Computed values

DFT (PBE) predicts that InBAsP in I2₁2₁2₁, orthorhombic has an energy of mixing ΔE_mix (reference states: InBAs₂ and InBP₂, both in space group P4̄m2) of 0.090 meV per atom.